{"compound": "C interstitial solute at the 70° (10 -6 -4 1)/(8 -6 -2 -9) asymmetric GB in hcp-Ru", "system": "site 79 of 94, sorted from most to least stable with an ML potential, 0.99 solute atoms nm⁻²", "method": "PBEsol", "remark": "not checked against measurements", "solute segregation energy with respect to the most stable solute site in bulk Ru (negative for attraction) [eV]": 0.12}